clean NiAl(110) surface, surface Ni atom (bonded to H, 6 Al and 4 Ni; 0.1 Å below the adsorbate-free surface's top heavy atom) beside reacted GeH4 (split into GeH3 (on Ni) and H (on Ni)), coverage 1.08 × 10¹⁴ cm⁻²
functional: r2SCAN on r2SCAN+rVV10 geometries
remark: other products may be lower
Ni Bader charge (ground state): -1.44 e
Bader charge on core-ionised Ni, counting the hole's positive charge: -0.68 e

one Ni atom on free-standing graphene with a 21.8° tilt boundary of pentagons and heptagons, where it lands
functional: r2SCAN+rVV10
Bader charge of Ni: 0.55 e
Hirshfeld atomic spin moment, Ni: 0.00 Bohr magnetons
M_tot: 0 Bohr magnetons
d_min(Ni–C): 2.04 Å

TiAlN2 in I4_1/amd, tetragonal, vacancy-assisted Ni migration, ordered alloy, substitutional on the N site, paired with a N vacancy
functional: r2SCAN meta-GGA
Bader charge of Ni in the lowest-energy configuration: -2.16 e
local magnetic moment on Ni in the most stable configuration: 0.01 Bohr magnetons
ground-state relaxation volume: 9.4 Å^3
shortest Ni-Al distance in the lowest-energy state: 2.12 Å
shortest Ni-Ti distance in the lowest-energy state: 2.16 Å

MoSi2 in I4/mmm, Ni on Mo's site
functional: r2SCAN meta-GGA
Bader charge on Ni: -0.16 e
local magnetic moment on Ni: 0.0 Bohr magnetons
relaxation volume ΔV_rel: -2.5 Å^3
d_min(Ni-Si): 2.57 Å
d_min(Ni-Mo): 3.21 Å

Rh in Fm-3m, cubic, Ni substituting for Rh at the (111) coherent twin boundary
functional: r2SCAN meta-GGA
Bader charge of Ni at the site nearest the fault plane: 0.24 e
nearest-neighbor distance of Ni on the site nearest the fault plane: 2.666 Å
Bader charge on Ni in the bulk-like region far from the fault: 0.26 e
dNN(Ni) far from the fault: 2.669 Å
relaxation volume far from the fault: -2.4 Å^3

Ta in Im-3m, Ni migration by the interstitial mechanism
functional: r2SCAN meta-GGA
Bader charge on Ni at the saddle point: -1.30 e
local magnetic moment on Ni in the transition state: 0.0 Bohr magnetons
transition-state relaxation volume: 17.1 Å^3
minimum Ni-Ta distance at the transition state: 2.22 Å

Ta2C in P-3m1, trigonal, Ni atom occupying a C lattice site (NiC)
functional: r2SCAN meta-GGA
Bader charge on Ni: -1.44 e
local magnetic moment on Ni: 0.0 Bohr magnetons
relaxation volume ΔV_rel: 9.1 Å^3
d_min(Ni-Ta): 2.33 Å

Au in Fm-3m, cubic, Ni_Au at the (111) intrinsic stacking fault
functional: r2SCAN meta-GGA
Bader charge of Ni at the site nearest the fault plane: 0.46 e
nearest-neighbor distance of Ni on the site nearest the fault plane: 2.855 Å
Bader charge on Ni in the bulk-like region far from the fault: 0.39 e
dNN(Ni) far from the fault: 2.843 Å
relaxation volume far from the fault: -6.4 Å^3

clean NiSi(010) (Pnma setting, b the shortest axis), surface Ni atom (bonded to 4 Si, and to Cl and Zr of the adsorbate; level with the adsorbate-free surface's top heavy atom; one of 2 alike) beside intact adsorbed ZrCl4, coverage 0.89 × 10¹⁴ cm⁻²
functional: r2SCAN on r2SCAN+rVV10 geometries
remark: the thin slab distorts; the surface is metastable, as it has a lower form; a bond of the surface opens
Ni Bader charge (ground state): -0.17 e
Bader charge on core-ionised Ni, counting the hole's positive charge: 0.14 e
peak-to-peak variation of the initial-state nickel 2p3/2 shift among like atoms: 0.13 eV

one nickel atom on a suspended hexagonal BN single layer with one nitrogen monovacancy, adatom arriving from the upper side, at its relaxed position
functional: r2SCAN+rVV10
Bader charge of Ni: -0.58 e
Hirshfeld atomic spin moment, Ni: 0.59 Bohr magnetons
M_tot: 1 Bohr magnetons
d_min(Ni–B): 1.88 Å

Ni/1T-ZrS2 monolayer with one upper-face S monovacancy (one Ni atom, no substrate), relaxed adsorption configuration, approached from below
functional: r2SCAN+rVV10
Bader charge of Ni: 0.08 e
Hirshfeld atomic spin moment, Ni: 0.00 Bohr magnetons
M_tot: 0 Bohr magnetons
d_min(Ni–S): 2.15 Å
d_min(Ni–Zr): 2.72 Å

lone nickel atom on a free-standing one-layer 1H-MoSe2 membrane with one vacant Se column (two Se atoms missing), where the adatom comes to rest
functional: r2SCAN+rVV10
Bader charge of Ni: -0.03 e
Hirshfeld atomic spin moment, Ni: 0.00 Bohr magnetons
M_tot: 0 Bohr magnetons
d_min(Ni–Mo): 2.46 Å

WSi2 in I4/mmm, Ni on Si's site
functional: r2SCAN meta-GGA
Bader charge on Ni: -0.33 e
local magnetic moment on Ni: 0.36 Bohr magnetons
relaxation volume ΔV_rel: 0.0 Å^3
d_min(Ni-Si): 2.44 Å
d_min(Ni-W): 2.66 Å

Ni single atom on free-standing 1L 1H-MoS2 with an opposite-face S divacancy at minimum separation, at 2% biaxial tensile strain, where the adatom comes to rest
functional: r2SCAN+rVV10
Bader charge of Ni: -0.01 e
Hirshfeld atomic spin moment, Ni: 0.00 Bohr magnetons
M_tot: 0 Bohr magnetons
d_min(Ni–Mo): 2.47 Å

one Ni atom on suspended single-layer 1H-WS2 with a vacancy cluster of one W plus its six nearest-neighbour S atoms, where the adatom comes to rest
functional: r2SCAN+rVV10
Bader charge of Ni: -0.05 e
Hirshfeld atomic spin moment, Ni: 1.21 Bohr magnetons
M_tot: 4 Bohr magnetons
d_min(Ni–W): 2.63 Å

interstitial Ni in amorphous Si3N4, defect charge +2, energetically preferred site of each cell, arithmetic mean over cells
functional: r2SCAN meta-GGA
remark: a learned potential made the glass; the guest binds to a flaw of the glass in some cells
Bader charge of Ni: 1.07 e
M_tot: 2 Bohr magnetons